First-principles data

Y$_7$Ga$_{16}$Sb (#38), (111)-oriented surface by r2SCAN => surface energy per unit area 0.94 J m⁻²
Hf$_2$BBi$_2$ (#164) by r2SCAN => mass density 10.94 g/cm³, energy relative to the most stable decomposition products 13 meV/atom, cohesive energy per atom 5.16 eV atom⁻¹, total DOS at the Fermi energy 0.27 per eV per atom